{"formula": "CsCl-type CsBr", "sg": "Pm-3m", "xc": "DFT-PBE", "ΔHf [eV per atom]": -1.8, "measured": "formation enthalpy = -408.8 kJ/mol, or -2.118 eV/atom (CsCl type, 298 K)"}
{"formula": "CaSiN2", "sg": "Pbca", "xc": "revTPSS", "ΔHf [eV per atom]": -1.3}